{"formula": "(10-10)-oriented SrZn2 surface", "sg": "P63/mmc, No. 194", "case": "5.0 Å film", "xc": "HSE12s", "E_vac − E_F [eV]": 2.46}
{"formula": "Tl3SbAs2Te6", "sg": "C2/m, No. 12", "xc": "SOGGA", "volume per atom [Å3/atom]": 29.8}
{"formula": "CoCu2Al4", "sg": "C2/m", "case": "(001) surface, 8.0 Å film", "xc": "GGA-PBEsol", "surface energy γ [J/m²]": 1.15}
{"formula": "Li2TlCl3", "sg": "Immm", "case": "(010) surface, 10.2 Å film", "xc": "r²SCAN", "surface energy γ [J/m²]": 0.15}
{"formula": "Sn5Ge7", "sg": "P2, No. 3", "case": "point defect V_Sn^{0} (site 4 of 4), 24-atom cell, Sn-rich", "xc": "PET-OMAD-S (machine-learned potential)", "E_form [eV]": 2.28}
{"formula": "Ba2CaAlGaP4", "sg": "Cm", "xc": "SCAN0", "remark": "doubtful: it includes the strain energy of another functional's geometry", "mixing energy relative to Ba2CaAl2P4 and Ba2CaGa2P4 in the C2/m structure [meV/atom]": 0.491}
{"formula": "MgYAl4", "sg": "Immm, No. 71", "xc": "PET-OMAD-S (machine-learned potential)", "volume per atom [Å3/atom]": 19.4}
{"formula": "Cd6STe5", "sg": "P3m1", "case": "Ag substituting for Cd (site 4 of 6), 1 in 18", "xc": "HSE06", "theoretical energy separation between the highest filled and lowest empty states [eV]": 0.000}
{"formula": "Ca5Zn4Ga", "sg": "P4/mmm", "case": "(101) surface, 3.5 Å film", "xc": "r2SCAN+SOC", "remark": "doubtful", "density of electronic states g(E) within roughly 0.2 eV on either side of the Fermi level [states/eV per atom]": 0.907}
{"formula": "NiV2S4", "sg": "C2/m", "case": "(010) surface, 7.9 Å film", "xc": "HSE06", "remark": "doubtful: it includes the strain energy of another functional's geometry", "surface energy γ [J/m²]": 0.66}
{"formula": "Ti2Co7", "sg": "Fmmm", "xc": "r²SCAN", "remark": "doubtful", "lowest optical-branch frequency at the BZ center (negative for an imaginary mode) [cm-1]": 95.10}
{"formula": "ZrRuIrAl", "sg": "F-43m", "case": "(110) surface, 6.6 Å film", "xc": "LDA", "E_vac − E_F [eV]": 4.62}
{"formula": "WMo3S8", "sg": "P-6m2, No. 187", "case": "point defect V_S^{0} (site 4 of 4), 48-atom cell, from the pure elements", "xc": "r2SCAN+D3(BJ)", "E_form [eV]": 3.37}
{"formula": "Ti2Ge", "sg": "I4/mcm, No. 140", "xc": "TM", "density of electronic states g(E) within roughly 0.4 eV on either side of the Fermi level [states/eV per atom]": 0.634}
{"formula": "Pt6Ni5Si", "sg": "Cmmm", "xc": "GGA-PBEsol", "volume per atom [Å3/atom]": 12.9}
{"formula": "YMn2Ga4", "sg": "I4/mmm", "xc": "GGA-PBEsol", "density of electronic states g(E) within roughly 0.2 eV on either side of the Fermi level [states/eV per atom]": 0.573, "spin polarization near E_F [%]": 0.45, "G_H [GPa]": 58.26, "VRH Young's modulus [GPa]": 147.0, "C11 [GPa]": 184.0, "C12 [GPa]": 82.13}
{"formula": "FePt4Ni4", "sg": "I4/mmm", "xc": "r2SCAN+rVV10", "density of electronic states g(E) within roughly 0.4 eV on either side of the Fermi level [states/eV per atom]": 0.704, "spin polarization near E_F [%]": -50.50, "largest atomic spin magnetic moment [μ_B]": 3.362}
{"formula": "NbPt", "sg": "Pmma", "case": "(100) surface, 6.9 Å film", "xc": "HSE06", "theoretical band-gap energy [eV]": 0.00, "experimental value": "bulk NbPt (phase not stated): band gap = 0 eV (a metal, no gap)"}
{"formula": "SrRh6Ge3Si", "sg": "P-6m2", "xc": "GGA-PBEsol", "density of electronic states g(E) within roughly 0.4 eV on either side of the Fermi level [states/eV per atom]": 0.408}
{"formula": "WPd3Cu2", "sg": "P4/mmm, No. 123", "case": "point defect Cr_W, 1 in 4", "xc": "GGA-PBEsol", "substitutional energy [eV]": 0.31}
{"formula": "Mg2Sc3MnS8", "sg": "R-3m", "case": "Bi substituting for Mg, 1 in 4", "xc": "TM", "remark": "doubtful: it includes the strain energy of another functional's geometry", "substitutional energy [eV]": 2.75}
{"formula": "Co4PdAl5", "sg": "P4/mmm", "case": "(101) surface, 11.0 Å film", "xc": "BEEF-vdW", "net magnetic moment μ [μ_B/atom]": 0.22}
{"formula": "In2HfSe3", "sg": "P21/m", "case": "sheet, 1 layer", "xc": "HISS+SOC", "conduction band minimum below the vacuum level [eV]": 3.43}
{"formula": "Ag2Sn3GeTe6", "sg": "P-1, No. 2", "case": "point defect Ge_Te^{0} (next to 2 Ag, 1 Ge and 3 Sn), 36-atom cell", "xc": "r²SCAN", "density of electronic states g(E) within roughly 0.4 eV on either side of the Fermi level [states/eV per atom]": 0.340}
{"formula": "NbNi2Al", "sg": "P4/mmm, No. 123", "xc": "MACE-MPA-0 (machine-learned potential)", "lowest optical-branch frequency at the BZ center (negative for an imaginary mode) [cm-1]": 135.3}
{"formula": "Y3Ni2Zn", "sg": "P4/mmm, No. 123", "case": "point defect H_i^{0}, 24-atom cell", "xc": "r²SCAN", "largest displacement magnitude among host-lattice atoms [Å]": 0.190}
{"formula": "SnSiGe4C2", "sg": "Pm, No. 6", "xc": "PET-OMat-S (machine-learned potential)", "ΔE_f [eV atom⁻¹]": 0.48}
{"formula": "Mg2Pt3Ga2", "sg": "R-3m, No. 166", "case": "point defect In_Ga, 1 in 14", "xc": "r2SCAN+D3(BJ)", "substitutional energy [eV]": 0.52}
{"formula": "Nb5Fe4Si4", "sg": "I4/m, No. 87", "case": "point defect Nb_Si^{0}, 26-atom cell, from the pure elements", "xc": "HSE06", "remark": "doubtful: it includes the strain energy of another functional's geometry", "E_form [eV]": 4.44}
{"formula": "(11-20)-oriented AgAl7 surface", "sg": "R-3m, No. 166", "case": "5.7 Å film", "xc": "HSE06", "remark": "doubtful", "density of electronic states g(E) within roughly 0.2 eV on either side of the Fermi level [states/eV per atom]": 0.363}
{"formula": "Cu2ZnGeS2Te2", "sg": "Fmm2, No. 42", "case": "point defect Ga_Ge, 1 in 4", "xc": "GGA-PBEsol", "density of electronic states g(E) within roughly 0.4 eV on either side of the Fermi level [states/eV per atom]": 0.185}
{"formula": "LaRu2Si2N", "sg": "I4/mmm", "xc": "r2SCAN+SOC", "volume per atom [Å3/atom]": 16.0}